Crystal & Symmetry & Functional & Calculated energy gap [eV] \\
\hline
triclinic Ga2In2Mg3 & P-1 & r2SCAN meta-GGA & 0.0 \\
monoclinic Na3CrP2O8 & C2/m & HSE06 hybrid DFT & 5.0 \\